Calculated properties

When SrVO₃Cl in Pnma is calculated with DFT-HSE06, the calculated least direct gap is 3.62 eV, the density is 3.95 g/cm³ and the energy above competing phases is 10 meV/atom.

When ScZrSb in I4/mmm is calculated with DFT-r2SCAN, the formation energy is -0.83 eV per atom.

We ran DFT-r2SCAN on YZr₂Pd₉ in P4/mmm and found that its bulk modulus is 168 GPa.

When Sr₃SbBO₃ in P6₃/mmc is calculated with r2SCANh, the calculated least direct gap is 3.15 eV, the calculated band gap with spin-orbit coupling is 2.90 eV, the density is 4.37 g/cm³ and the energy above competing phases is -59 meV/atom.